[r2SCAN on HSE06 geometries] monoclinic HfO2 [P21/c], N on O's site next to N on O's site, charge -1, spin 1/2, on the O site with 4 Hf at a mean 2.20 Å and the O site with 4 Hf at a mean 2.20 Å, about Ci symmetry, nucleus: Hf with 6 O at 2.04 to 2.26 Å and 1 N at 2.17 Å, 2.17 Å from the atom with the most spin, mean of 2 alike (remark: this charge is never the stable one): atomic spin population (Voronoi partitioning) = 0.008 electrons
[HSE06 hybrid DFT] quartz (SiO2) [P3_221], defect pair of a Sn-for-Si substitution and the F interstitial (Sn(Si)–F(i)), charge 0, spin 1/2, about C1 symmetry, nucleus: Si with 4 O at 1.59 to 1.68 Å, 1.68 Å from the atom with the most spin (remark: HSE06, which gave the structure, may spread the hole too far): atomic spin population (Voronoi partitioning) = -0.002 electrons, net s-electron spin within the atom's projector augmented-wave sphere = -0.003 electrons, p-projected spin magnetization within the atom's PAW sphere = -0.006 electrons, d contribution to the site's PAW-sphere spin magnetisation = 0.002 electrons